Calculated properties

With PBEsol, we obtain for MnP-type palladium monogermanide (001) (Pnma) (slab thickness = 12.4 Å) a specific surface energy of 1.44 J/m^2.
Calculations on the (11-20) surface of CdZnAsI (R3m) (4.4 Å film) with PET-MAD-S 1.6 (machine-learned potential) yield a specific surface energy of 0.19 J/m^2.
With PBEsol, we obtain for WMoSi₄ (100) (Cmmm) (slab thickness = 9.1 Å) (remark: doubtful: it includes the strain energy of another functional's geometry) a specific surface energy of 2.50 J/m^2.
Calculations on the (0001) surface of TiTa2 (P-3m1) (8.5 Å film) with PBEsol yield a specific surface energy of 2.92 J/m^2.
Calculations on Ga₂InP₂As (010) (Imm2) (slab thickness = 12.0 Å) with PBEsol yield a specific surface energy of 0.84 J/m^2.
With PBEsol, we obtain for InGaAl₂S₆ (010) (Cm) (slab thickness = 7.4 Å) a specific surface energy of 0.55 J/m^2.
Calculations on the (001) surface of MoSi2-type Au2Al (I4/mmm) (4.4 Å film) with EAM (force field) yield a specific surface energy of 1.39 J/m^2.
Calculations on ilmenite-type magnesium metastannate (0001) (slab thickness = 18.6 Å) with LDA yield a specific surface energy of 1.17 J/m^2.
With r2SCAN, we obtain for CoNiSi₂ (010) (Pmc2₁) (slab thickness = 11.5 Å) a specific surface energy of 3.26 J/m^2.
With PET-OMat-S (machine-learned potential), we obtain for the (11-20) surface of rhombohedral Bi (R-3m) (6.9 Å film) a specific surface energy of 0.52 J/m^2. When Bi (phase not stated) is measured, the mean surface energy is 0.5 J/m² (513 K).
With PBEsol, we obtain for Hg₂Zn₃S₄Se (112̄0) (R3m) (slab thickness = 5.9 Å) a specific surface energy of 0.34 J/m^2.
Calculations on the (110) surface of Ge2N2O (Imm2) (11.8 Å film) with PBEsol+D3 yield a specific surface energy of 1.94 J/m^2.
With LDA, we obtain for the (100) surface of IrNiSi2 (Pmn21) (7.0 Å film) (remark: doubtful: it includes the strain energy of another functional's geometry) a specific surface energy of 2.51 J/m^2.
Calculations on yttria (0001) (R3̄c) (slab thickness = 7.6 Å) with SevenNet-l3i5 (machine-learned potential) yield a specific surface energy of 1.28 J/m^2. Experimentally, Y2O3 (cubic, Ia-3) has a mean surface energy of 1.66 J/m² (surface enthalpy).
Calculations on hcp ruthenium (101̄0) (slab thickness = 14.1 Å) with PBE yield a specific surface energy of 2.99 J/m^2.
Calculations on IrCo (001) (C2/m) (slab thickness = 8.6 Å) with RPBE (remark: doubtful: it includes the strain energy of another functional's geometry) yield a specific surface energy of 2.91 J/m^2.